Simulation summary

When manganese on the Sc sublattice at the Σ5 (210)[001] symmetric tilt grain boundary in L1₂-ordered Al3Sc (0.89 at/nm² of solute) is calculated with r2SCAN (remark: not checked against measurements), the segregation energy from the same sort of site in bulk Al3Sc (negative if bound) (most stable site) is -0.33 eV.